Simulation summary

Task: estimate the r2SCAN+U result for Mn2O(SO4) (space group I4_1/amd).
Answer: V/N 12.3 Å^3/atom

Q: What does r2SCAN meta-GGA give for BaZnSn2Se6 (space group P1)?
A: The net spin moment is 0.00 μ_B/atom.

Task: estimate the DFT (PBE) result for RbCuTe (space group P6_3/mmc).
Answer: theoretical E_g^dir 0.47 eV

Q: What does HSE06 hybrid DFT give for Cs3Sn2Br7 (space group I4/mmm)?
A: The theoretical band-gap energy is 1.30 eV.

Q: What does r2SCAN linear response, Monte Carlo give for rhombohedral lanthanum iron oxide?
A: The antiferromagnetic ordering temperature T_N from linear-response exchange parameters is 688 K.
In experiments on LaFeO3 (Pnma), the Néel temperature is 750 K (thermomagnetic analysis).

Task: estimate the DFT (PBE) result for Li3Ni2SbO6 (space group C2/m).
Answer: net spin moment 0.00 μ_B/atom

Task: estimate the r2SCAN meta-GGA result for ordered SrBr0.5Cl1.5 (space group Pn-3m).
Answer: electronic contribution to the dielectric constant from r2SCAN 2.88

Task: estimate the DFT (PBE) result for TmNiSb (space group F-43m).
Answer: enthalpy of formation -0.90 eV/atom